Within r²SCAN+rVV10 with HSE06 band edges, ML BiOI in contact with NiTe2 (remark: this method failed a lab check: a barrier's change between two contacts, against spectra) is found to have a Schottky barrier height for electrons of -0.228 eV.
the cerium magnesium palladium phosphide CeMgPd5P2 [P4/mmm, no. 123] was studied in r2SCAN meta-GGA, where its average Bader volume per Ce atom equals 18.5 Å^3, its average Bader volume per Mg atom equals 5.7 Å^3, its average Bader volume per Pd atom equals 18.2 Å^3 and its average Bader volume per P atom equals 15.5 Å^3.
Within r2SCAN meta-GGA, iridium-193 Mössbauer spectra of Al3Ir2NiHf2Sc [Amm2, no. 38] is found to have a quadrupole splitting (QS) at the Ir site of 6.09 mm/s, a main component Vzz of the EFG tensor at Ir of 39.5 ×10²¹ V/m² and an Ir-site field-gradient asymmetry parameter of 0.05.
L12 Rh3Ta [Pm-3m, no. 221] was studied in r²SCAN0, where its net magnetic moment μ equals 0.00 Bohr magnetons per atom.
Within r2SCAN meta-GGA, intermetallic Ca4Ag2AuZn [R-3m, no. 166] is found to have a main component Vzz of the EFG tensor at Au of 1.80 ×10²¹ V/m², an Au-site field-gradient asymmetry parameter of 0.00, a magnitude of CQ(Au) of 23.8 MHz and a highest Au NQR frequency of 11.9 MHz.
intermetallic Mo2Pd3Pt2 [C2/m, no. 12] was studied in r2SCAN meta-GGA, where its Mo-site field-gradient asymmetry parameter equals 0.04, its main component Vzz of the EFG tensor at Pt equals 4.62 ×10²¹ V/m² and its Pt-site field-gradient asymmetry parameter equals 0.21.
ZrSi2(010)/Sb(0001) was studied in r²SCAN+rVV10 (remark: the work of separation and contact potential missed their lab checks), where its work of interfacial separation equals 1.37 J/m2 and its work function difference (film minus the substrate) equals 0.12 eV.
AuGeSiP3 [Cm, no. 8] was studied in r2SCAN meta-GGA, where its rms displacement of Au along the a axis at 298 K equals 0.106 Å, its u_rms(Au) along b at 298 K equals 0.133 Å, its √⟨u_c²⟩ of Au at 298 K equals 0.107 Å, its rms displacement of Ge along the a axis at 298 K equals 0.082 Å, its u_rms(Ge) along b at 298 K equals 0.086 Å and its √⟨u_c²⟩ of Ge at 298 K equals 0.084 Å.
intermetallic Ag2AuZnGa [P21/m, no. 11] was studied in r2SCAN meta-GGA, where its main component Vzz of the EFG tensor at Au equals -3.10 ×10²¹ V/m², its Au-site field-gradient asymmetry parameter equals 0.53, its magnitude of CQ(Au) equals 41.0 MHz and its highest Au NQR frequency equals 21.4 MHz.
Cr3Ni12Ga [P4/mmm] was studied in r²SCAN + spin-orbit coupling, where its magnetic anisotropy constant K equals 0.054 MJ/m³ and its E_MCA equals 0.020 meV per magnetic atom.
Within r2SCAN meta-GGA, intermetallic Sr2Au2In3 [C2/m, no. 12] is found to have a magnitude of CQ(Au) of 142 MHz and a highest Au NQR frequency of 74.6 MHz.
AgAuTeSe3 [P21/m] was studied in r²SCAN + spin-orbit coupling (remark: The undoped crystal's own electrons and holes change the coefficient by 10 μV/K or more up to 10¹⁹ per cm³ at 300 K, up to 10²⁰ at 600 K and up to 10²⁰ at 900 K, and the second set's often at heavier doping and lower temperature too. Those values hang on the overlap, and on giving electrons and holes the same relaxation time. r2SCAN can close a real gap. HSE06 gives these bands a gap of 0.28 eV), where its intrinsic S at T = 900 K along the principal axis with the smallest σ equals 45 uV/K.
the manganese vanadium oxide MnV4O12 [C2, no. 5] (evaluated at temperature T = 300 K) was studied in r²SCAN+U, where its Γ_4ph as a percentage of Γ_total for heat-carrying phonons equals 11 and its tunnelling contribution as a percentage of thermal conductivity equals 27.
Within r²SCAN with HSE06 band edges, Mn incorporated on the W sublattice in lutetium tungsten oxide Lu2WO6 [P212121, no. 19] (under the most favorable growth conditions for the defect) is found to have a defect formation energy at the valence band maximum (q = +1) of 2.10 eV, a defect formation energy at the valence band maximum (q = 0) of 3.06 eV, a defect formation energy at the valence band maximum (q = -1) of 4.60 eV, a defect formation energy at the valence band maximum (q = -2) of 6.51 eV and a defect formation energy at the valence band maximum (q = -3) of 11.07 eV.
Iridium-193 Mössbauer spectra of intermetallic Sc3Ir2Au [P4/mmm, no. 123] was studied in r2SCAN meta-GGA, where its quadrupole splitting (QS) at the Ir site equals 0.74 mm/s, its main component Vzz of the EFG tensor at Ir equals 4.78 ×10²¹ V/m² and its Ir-site field-gradient asymmetry parameter equals 0.00.
SiGe(110) on an AlP(110) substrate was studied in r²SCAN+rVV10 (remark: not checked against measurements), where its ΔEc (film relative to the substrate) equals 0.26 eV.
Within HSE06 + spin-orbit coupling, holes in ordered Bi2Se1.5S1.5 [Pmc21, no. 26] is found to have a thermopower S with 1e+21 carriers/cm³ at 300 K of 48 uV/K.
A native As interstitial in ordered InAs0.5P0.5 [I-42d, no. 122] was studied in HSE06 hybrid DFT, where its (+/0) charge transition level above the VBM equals 0.91 eV and its (+/0) charge transition level below the CBM equals 0.00 eV.
The 193Ir Mössbauer spectrum of La8RhIr3Au3 [R-3m] was studied in r2SCAN meta-GGA, where its quadrupole splitting (QS) at the Ir site equals -0.66 mm/s, its main component Vzz of the EFG tensor at Ir equals -4.27 ×10²¹ V/m² and its Ir-site field-gradient asymmetry parameter equals 0.00.
Within r2SCAN meta-GGA, chalcopyrite CdGeP2 [I-42d] is found to have an effective mass of the hole polaron of 0.29 m0.
Within r2SCAN meta-GGA, MoN on GaP(001) is found to have an interface energy of 0.87 J/m2.
A neutral La-site vacancy in intermetallic LaNi5Sn [P63/mmc, no. 194] (under lanthanum-rich conditions, on the 2c site at fractional coordinates 1/3, 2/3, 0.25) was studied in r2SCAN meta-GGA, where its unrelaxed formation energy E_f equals 4.88 eV.
W incorporated on the U sublattice in ReO3-type UO3 (host decomposition products as atomic reservoirs) was studied in r²SCAN with HSE06 band edges (remark: further charges may be stable; The perfect crystal gains by a distortion that a defect or a carrier set off in another calculation, so it is probably unstable at 0 K, and these numbers are for the undistorted form), where its defect formation energy at the valence band maximum (q = +3) equals -2.45 eV, its defect formation energy at the valence band maximum (q = +2) equals -1.47 eV, its defect formation energy at the valence band maximum (q = +1) equals -0.52 eV and its defect formation energy at the valence band maximum (q = 0) equals 0.74 eV.
Al incorporated on the Ti sublattice in strontium titanium oxide SrTiO3 [Imma, no. 74] (under the most favorable growth conditions for the defect) was studied in r²SCAN with HSE06 band edges (remark: By its imaginary polar vibration the perfect crystal would distort at 0 K, and these numbers are for the undistorted form), where its formation energy with the Fermi level at midgap equals -0.08 eV.